At the PBEsol + Boltzmann transport with a constant mean free path level, CaBe2Ge2-type LaPt$_2$Ge$_2$ (relaxed using the r2SCAN functional) (remark: the same calculation in r2SCAN missed its lab check; so anisotropic that a polycrystal's value can lie far from the mean) shows a low-field Hall coefficient R$_0$ for H ∥ a at T = 295 K of 0.436 ×10⁻¹⁰ m³/C, a weak-field ordinary Hall constant at 295 K for a c-axis field (positive if hole-like) of 0.057 ×10⁻¹⁰ m³/C and a low-field ordinary Hall constant at 295 K, averaged over field directions (positive if hole-like) of 0.309 ×10⁻¹⁰ m³/C. According to harmonic transition-state theory on r2SCAN+rVV10//rev-vdW-DF2, PtF$_2$* + H* → PtF* + HF* on the Si-terminated PtSi(011) surface (b < a < c) (remark: the same calculation in rev-vdW-DF2 missed its lab check on barriers; only an estimate, as no saddle converged; further bonds break past the saddle) has a log10 of the backward rate constant in site⁻¹ s⁻¹ at 300 °C and unit coverages of 1.4. According to optB88-vdW//rev-vdW-DF2, the H-transfer step from adsorbed BH$_2$Cl to the Rh(111) surface, BH$_2$Cl* → BHCl* + H* (remark: the same calculation in rev-vdW-DF2 missed its lab check; no saddle was found on the path; further bonds break past the saddle; the top lies below the separated reactants or products) has a maximum energy along the proposed reaction path, relative to the adsorbed reactant of 0.01 eV and an energy of the highest point on the proposed path relative to the gas-phase reactant of -2.07 eV. According to r2SCAN + T-matrix and Boltzmann transport, In$_{Hf}$ in baddeleyite-type HfO$_2$ (defect charge -1, conc. 1E20 cm-3, w/o free-carrier scattering, directional avg.) (remark: this method missed its lab check on dopants that give free carriers; the defect's scattering is probably a little low; the host's anharmonic force constants fit less well than usual) has a drop in κ$_{lat}$ at T = 300 K of 4.8 % and an added lattice thermal resistivity Δ(1/κ$_L$) at 300 K of 3.8 m K/kW. According to rev-vdW-DF2, the band of the Al-O stretch of OH bonded to two Al (mixed with the motion of the slab's own bonds; one mode per cell) at the reacting site after the step O-H* + SiMe3Cl → O-SiMe3* + HCl on OH-terminated α-Al$_2$O$_3$(0001) with 15.3 bridging OH nm⁻² (slab model with a cell area of 1.4 nm²) (remark: not checked against measurements; the product may have lower forms; less sure, as it couples to atoms that were held) has an out-of-plane IR intensity per cell of 3.1 km/mol. According to r2SCAN-D4//ωB97X-D3(BJ), gaseous AlEtCl (name: chloro(ethyl)aluminium) (remark: not checked against measurements) has a vertical ionization energy of 7.69 eV, an electron affinity (vertical) of 0.92 eV, an EA_adiab of 1.35 eV and a vertical detachment energy (VDE) of the anion of 1.66 eV. At the CCSD(T)//ωB97X-D3(BJ) level, gas-phase SeOBr$_2$ fragmenting into SeBr$_2$ and atomic oxygen (remark: not checked against measurements) shows a 0 K bond dissociation energy of 3.54 eV. At the HSE06 level, Sc$_{In}$ in zinc-blende InP (Δμ$_i$ = 0 for all elements, relative to the elemental phases) (remark: a hybrid suits this metal reservoir poorly; not checked against measurements) shows a formation energy for E$_F$ in the middle of the band gap of -1.46 eV, a q minimizing the formation energy E$_f$(q) at E$_F$ = E$_g$/2 above the VBM of 0.00 e and a formation energy at the VBM for charge state 0 of -1.46 eV.